r2SCAN predicts that Sr2RhRuO8 (P1) has a NN Ru–O separation of 1.76 Å, a NN Rh–O separation of 1.87 Å and a NN Sr–O separation of 2.44 Å.

r2SCAN gives MnPt8Cu2 (C2/m) a NN Pt–Cu separation of 2.66 Å, a NN Pt–Pt separation of 2.69 Å and a NN Mn–Pt separation of 2.73 Å.

r2SCAN gives tetragonal Ga1 Sc1 Zr2 (P4/mmm) a NN Sc–Ga separation of 3.06 Å and a NN Zr–Zr separation of 3.06 Å.

r2SCAN gives hexagonal Ga6 Sc2 Zr1 (P6/mmm) a NN Ga–Ga separation of 2.45 Å, a NN Sc–Ga separation of 2.97 Å and a NN Zr–Ga separation of 2.97 Å.

r2SCAN predicts that Ba2P6O17 (P21/c) has a NN P–O separation of 1.46 Å and a NN Ba–O separation of 2.56 Å.

r2SCAN gives monoclinic F6 Nb1 Sn1 (C2/m) a NN Nb–F separation of 1.98 Å and a NN Sn–F separation of 2.40 Å.

r2SCAN predicts that tetragonal Al1 Ge3 Pt4 Sr2 (P-4m2) has a NN Pt–Ge separation of 2.53 Å, a NN Pt–Al separation of 2.54 Å and a NN Sr–Ge separation of 3.32 Å.

r2SCAN gives MnNi2Au (P4/mmm) a NN Mn–Ni separation of 2.63 Å and a NN Ni–Au separation of 2.63 Å.

r2SCAN predicts that ScRhIrIn (F-43m) has a NN Rh–In separation of 2.77 Å, a NN Sc–Ir separation of 2.77 Å and a NN Sc–Rh separation of 2.77 Å.

r2SCAN+rVV10 gives KSiSe3 (P-1) a NN Si–Se separation of 2.20 Å and a NN K–Se separation of 3.31 Å.

r2SCAN+U predicts that cubic F6 Fr1 Mn2 (Fd-3m) has a NN Mn–F separation of 2.00 Å and a NN Fr–F separation of 3.29 Å.

r2SCAN+rVV10 gives orthorhombic Cl3 F3 N3 P3 (Cmc2_1) a NN P–F separation of 1.54 Å, a NN P–N separation of 1.58 Å and a NN P–Cl separation of 1.99 Å.

r2SCAN gives orthorhombic Al2 Cu1 Ga1 La1 (Imm2) a NN Cu–Al separation of 2.43 Å, a NN Cu–Ga separation of 2.48 Å and a NN La–Al separation of 3.20 Å.

r2SCAN gives trigonal Co2 Ga1 Ge2 (P-3m1) a NN Co–Ge separation of 2.36 Å and a NN Co–Ga separation of 2.45 Å.

r2SCAN predicts that monoclinic Ac1 C1 O1 (C2/m) has a NN C–C separation of 1.25 Å and a NN Ac–O separation of 2.49 Å.

r2SCAN+rVV10 gives trigonal Cl2 Gd2 Ge1 (P-3m1) a NN Gd–Cl separation of 2.84 Å and a NN Gd–Ge separation of 2.89 Å.

r2SCAN predicts that FePt3 (C2/m) has a NN Fe–Pt separation of 2.68 Å and a NN Pt–Pt separation of 2.72 Å.

r2SCAN+rVV10 gives tetragonal Br5 Cs2 O1 Tc1 (I4mm) a NN Tc–O separation of 1.65 Å, a NN Tc–Br separation of 2.54 Å and a NN Cs–Br separation of 3.70 Å.

r2SCAN gives tetragonal La2 Pt4 Sc1 Zn3 (P-4m2) a NN Pt–Zn separation of 2.53 Å, a NN Sc–Pt separation of 2.69 Å and a NN La–Zn separation of 3.20 Å.

r2SCAN gives hexagonal Mg5 Pd3 Zn1 (P6_3/mcm) a NN Mg–Pd separation of 2.65 Å, a NN Mg–Mg separation of 2.76 Å and a NN Zn–Zn separation of 2.76 Å.

r2SCAN+rVV10 gives La2SnI2 (P-3m1) a NN La–Sn separation of 3.22 Å and a NN La–I separation of 3.31 Å.

r2SCAN+rVV10 gives tetragonal Li1 Mn1 Rb1 Te2 (I-4m2) a NN Li–Te separation of 2.75 Å, a NN Mn–Te separation of 2.75 Å and a NN Rb–Te separation of 3.83 Å.

r2SCAN predicts that monoclinic Hf3 Pd2 Pt1 (P2_1/m) has a NN Hf–Pd separation of 2.74 Å and a NN Hf–Pt separation of 2.75 Å.

r2SCAN gives tetragonal Ag1 Cu1 Ti1 (P4/nmm) a NN Ti–Cu separation of 2.65 Å and a NN Cu–Ag separation of 2.69 Å.